indium zinc oxide (amorphous, 1 In per 1 Zn), In atom (bonded to 5 O at 2.07 to 2.27 Å), pristine, quenched model 1 / LAK on r²SCAN geometries (remark: such values missed their lab check, which had only other elements; a learned potential made the glass) / ¹¹⁵In nuclear quadrupole coupling constant (C_Q): 373 MHz
tetragonal WSi2(112) slab, Si-terminated, with adsorbed atomic I / r²SCAN+rVV10//rev-vdW-DF2 (remark: the same calculation in rev-vdW-DF2 missed its lab check) / ΔE_ads (negative for stable adsorption): -2.84 eV / energy of formation from HI(g) and H2(g): -1.75 eV
gas-phase reaction Al(CH3CH(CH3)O)(CH3)2 + cyclo[OSiH2OSiH2] → Al(OSiH2OSiH2OCH(CH3)2)(CH3)2, second reactant: a molecular model of a siloxane ring of two Si; surface modeled: silica / collision theory for hard spheres 5 Å across (remark: not checked against measurements; no saddle was found, and the real rate may be far lower) / upper-bound log₁₀[k∞(100 °C)/(cm³ molec⁻¹ s⁻¹)]: -9.5 / upper-bound log₁₀[k∞(200 °C)/(cm³ molec⁻¹ s⁻¹)]: -9.5 / upper-bound log₁₀[k∞(300 °C)/(cm³ molec⁻¹ s⁻¹)]: -9.4 / upper-bound log₁₀[k∞(400 °C)/(cm³ molec⁻¹ s⁻¹)]: -9.4
clean (0001) surface of ruthenium, C atom (in C6H18N3Sn; bonded to 3 H and N; one of 6 alike) of reacted Sn(NMe2)4 (split into C6H18N3Sn (on Ru) and C2H6N (on Ru)), θ = 0.99 nm⁻² / PBEsol ΔSCF on r²SCAN+rVV10 geometries (remark: its lab check passed, but had no case like this; other products may be lower) / carbon 1s electron binding energy below the Fermi level after calibration against a single experimental peak: 285.22 eV
bond scission step SiI2N(C(CH3)(NCH3))(CH3)* → SiIN(C(CH3)(NCH3))(CH3)* + I* on the Si termination of CoSi2(111) / r²SCAN+rVV10//rev-vdW-DF2 (remark: not checked against measurements) / reaction energy at infinite separation of the adsorbed species: -0.54 eV
the gas-phase ion-pair formation e⁻ + SiH2(OSiH3) → SiH2⁻ + SiH3O⁺ (rearranged) + e⁻ / PBE0-D3(BJ)//ωB97X-D3(BJ) (remark: not checked against measurements) / minimum energy thermochemically required for the reaction at 0 K: 9.54 eV
vacancy-compensated Lu-doped Pca2₁ ZrO2, Lu on 6.25% of cation sites and vacancies on 1.56% of O sites, (001) film, in-plane biaxial strain +2%, a single quasi-random Zr30Lu2O63 configuration / r²SCAN (remark: not checked against measurements) / lattice parameter a: 5.395 Å / cell length b: 5.184 Å / unit-cell parameter c: 5.063 Å
atomic O adsorbed on Ni/Si-terminated NiSi(010) (axes b < a < c) / optB88-vdW//rev-vdW-DF2 (remark: the same calculation in rev-vdW-DF2 missed its lab check) / energy of formation from H2O(g) and H2(g): -1.36 eV
amorphous SiO2 with 4.1 OH per nm², bis(tert-butylimido)bis(dimethylamido)molybdenum adsorbed on a full inhibitor layer of butylphosphonic acid (bound by BuPO3H2 + OH* → PC4H10O3* + H2O; 3.4 per nm²), 1.45 nm² cell, gas at 10 Pa / transition-state theory on r²SCAN+rVV10 (remark: not checked against measurements; one patch of a glass that a learned potential made; the slab has a lower form; with estimated vibrations) / log10 of the equilibrium site occupancy (fraction of sites) by the intact molecule at 250 °C, neglecting reactions: -7.6
HfO2 (Pca2₁) doped with Ce at 6.25% of the cation sublattice, ε_biax = +2%, (001) film, one Hf30Ce2O64 SQS, monodomain, axes: 1 long, 3 along P (P = 0 in fluorite) / r²SCAN+rVV10 (remark: not checked against measurements) / out-of-plane d33,f of a substrate-clamped film: -5.96 pm/V
acid-promoted hydrolysis of the Si–C linkage in Si(CH2SiH3)2F–CH2SiH3 (model compound for SiC or SiCO) with aqueous H3O⁺, adduct-free direct pathway, 1 M etchant, 3 added explicit waters / LC-ωPBE-D3(BJ)/SMD//B3LYP-D4 (remark: this method missed its lab check; probably too high, as the hydronium must stay beside the bond) / Gibbs free energy of the reactant complex relative to the separated reactants at 25 °C: 43.8 kJ mol⁻¹ / Gibbs energy of the first transition state relative to the separated reactants (2 H transfers, 25 °C): 171.1 kJ/mol / Gibbs free energy of the intermediate (bond intact) relative to the separated reactants at 25 °C: 164.7 kJ mol⁻¹ / G(product complex) − G(separated reactants) at 25 °C: -38.8 kJ mol⁻¹
wurtzite ZnO, Zn-site Mn, total spin moment of 3 μB in the +2 charge state and 4 μB in the +1 charge state / HISS (remark: such values missed their lab check) / photon energy of vertical emission on electron capture at charge +2, if radiative: 1.80 eV / E_abs for hole photoemission to the valence band from q = +2 (vertical): 1.66 eV